Simulation summary

| compound | symmetry | system | theory | remark | dissolution enthalpy under solute-saturated conditions [eV] | misfit volume ΔV [Å³ per solute atom] |
|---|---|---|---|---|---|---|
| Cu7Mn | Fm-3m | isolated Se solute atom | r²SCAN | it replaces Mn | 1.87 | 3.9 |
| Si4Y5 | Pnma | isolated Ga solute atom | r²SCAN | it replaces Si | 0.08 | 2.9 |
| L12 scandium trialuminide | - | isolated Hf solute atom | r²SCAN | it replaces Sc | -0.01 | -1.9 |
| Ni20Ga3B6 | Fm-3m | dilute Hf solute | r²SCAN | it replaces Ga | 0.01 | 4.6 |